{"compound": "TaMoSi", "space_group": "Pnma", "method": "PBEsol", "formation energy per atom [eV/atom]": -0.50}
{"compound": "orthorhombic WAg", "space_group": "Cmme", "method": "LDA", "remark": "doubtful: it includes the strain energy of another functional's geometry", "formation energy per atom [eV/atom]": 0.33}
{"compound": "orthorhombic Sr4Al2InPbBi8", "space_group": "Pmm2", "method": "TM", "remark": "doubtful: it includes the strain energy of another functional's geometry", "formation energy per atom [eV/atom]": -0.40}
{"compound": "triclinic Re2STe3", "space_group": "P-1", "system": "2D sheet, 1 layer thick", "method": "PET-OMAD-S+D3(BJ) (machine-learned potential)", "formation energy per atom [eV/atom]": -0.04}
{"compound": "AlP3", "space_group": "R-3m", "method": "PBEsol", "formation energy per atom [eV/atom]": -0.26}
{"compound": "MgZnSe2", "space_group": "Pmc21", "method": "PET-MAD-S 1.6 (machine-learned potential)", "formation energy per atom [eV/atom]": -1.16}
{"compound": "tetragonal In2GeTe", "space_group": "I-42d", "method": "PBEsol", "formation energy per atom [eV/atom]": -0.10}
{"compound": "orthorhombic Zr3MoZn2", "space_group": "Cmmm", "method": "SevenNet-0 (machine-learned potential)", "formation energy per atom [eV/atom]": -0.21}
{"compound": "In2AlSb3", "space_group": "Cm", "method": "HSE06", "remark": "doubtful: it includes the strain energy of another functional's geometry", "formation energy per atom [eV/atom]": 0.02}
{"compound": "monoclinic HfAu5", "space_group": "C2/m", "method": "MACE-MPA-0 (machine-learned potential)", "formation energy per atom [eV/atom]": -0.29}
{"compound": "orthorhombic Cd3HgSe4", "space_group": "Pmc21", "method": "r2SCAN+D3(BJ)-ATM+SOC", "remark": "doubtful: it includes the strain energy of another functional's geometry", "formation energy per atom [eV/atom]": -0.62}
{"compound": "orthorhombic AuHS", "space_group": "Aem2", "system": "2D sheet, 1 layer thick", "method": "r2SCAN+D3(BJ)", "formation energy per atom [eV/atom]": -0.10}
{"compound": "monoclinic Be2Mg5ZnS8", "space_group": "C2", "method": "r2SCAN", "formation energy per atom [eV/atom]": -1.43}
{"compound": "trigonal HfZrO2", "space_group": "P321", "method": "SCAN", "remark": "doubtful: it includes the strain energy of another functional's geometry", "formation energy per atom [eV/atom]": -2.93}
{"compound": "monoclinic Ag2MnCr2S6", "space_group": "C2/m", "method": "r2SCAN", "formation energy per atom [eV/atom]": -0.76}
{"compound": "cubic V12CoPd3", "space_group": "Fm-3", "method": "r2SCAN", "formation energy per atom [eV/atom]": -0.15}
{"compound": "rhombohedral RbK3ZnP2", "space_group": "R3m", "method": "PBEsol", "formation energy per atom [eV/atom]": -0.37}
{"compound": "trigonal HgZn2Se2Te", "space_group": "P3m1", "method": "LDA", "remark": "doubtful: it includes the strain energy of another functional's geometry", "formation energy per atom [eV/atom]": -0.39}
{"compound": "Fe9Mo3Co2", "space_group": "Amm2", "method": "PBEsol", "formation energy per atom [eV/atom]": 0.08}
{"compound": "orthorhombic Sr3PtAlIn2Sn2", "space_group": "Amm2", "method": "r2SCAN-L", "formation energy per atom [eV/atom]": -0.64}
{"compound": "rhombohedral yttrium iodide (YI3)", "space_group": "R-3", "system": "2D sheet, 1 layer thick", "method": "LDA", "remark": "doubtful: it includes the strain energy of another functional's geometry", "formation energy per atom [eV/atom]": -1.76}
{"compound": "orthorhombic Ir2Si", "space_group": "Pnma", "method": "optB86b-vdW", "remark": "doubtful: it includes the strain energy of another functional's geometry", "formation energy per atom [eV/atom]": -0.44}
{"compound": "tetragonal IrGaO4", "space_group": "I41md", "method": "r2SCAN", "formation energy per atom [eV/atom]": -1.35}
{"compound": "åkermanite-type Sr2CuSi2O7", "method": "r2SCAN-L", "remark": "doubtful: it includes the strain energy of another functional's geometry", "formation energy per atom [eV/atom]": -2.70}
{"compound": "cubic K4I3Cl", "space_group": "Pm-3m", "method": "r2SCAN", "formation energy per atom [eV/atom]": -1.89}
{"compound": "tetragonal tristrontium silicate (Sr3SiO5)", "space_group": "P4/ncc", "method": "HSE06", "formation energy per atom [eV/atom]": -3.04}
{"compound": "alpha-magnesium nitride", "method": "PET-MAD-S 1.6 (machine-learned potential)", "formation energy per atom [eV/atom]": -0.95, "measured": "formation enthalpy = -461 kJ/mol, or -0.956 eV/atom (cubic)"}
{"compound": "monoclinic TaNb2W3Al2", "space_group": "C2", "method": "r2SCAN", "formation energy per atom [eV/atom]": -0.15}
{"compound": "monoclinic Ti2Ru5Al3", "space_group": "P2/m", "method": "PBEsol", "formation energy per atom [eV/atom]": -0.72}
{"compound": "tetragonal KGaTe2", "space_group": "I-42d", "method": "SevenNet-0 (machine-learned potential)", "formation energy per atom [eV/atom]": -0.69}
{"compound": "trigonal Hf2S3Se", "space_group": "P-3m1", "method": "r2SCAN+rVV10", "remark": "doubtful: it includes the strain energy of another functional's geometry", "formation energy per atom [eV/atom]": -1.80}
{"compound": "orthorhombic TaV5W6", "space_group": "Immm", "method": "PBEsol", "formation energy per atom [eV/atom]": -0.06}